Cd_{Zn} in orthorhombic ZnNiGaO4 (#74) (site fraction 1/4) was studied in HSE, where its total spin magnetic moment of the cell equals 4 Bohr magnetons and its largest local spin magnetic moment μ_spin equals 0.888 Bohr magnetons.

Within HSEsol, the (10-10) trigonal KRhSe2 surface (#164) (9.9 Å thick) is found to have a computed min. direct gap of 1.176 eV.

The (11-20) surface of Sr2P (R-3m) (8.8 Å film) was studied in GGA-PBEsol, where its surface energy equals 0.60 J/m².

Within PET-OMat-S (machine-learned potential), Si_{Ga} in hexagonal LaGa3 (#194) (site fraction 1/18) is found to have a ΔE_sub of 0.13 eV.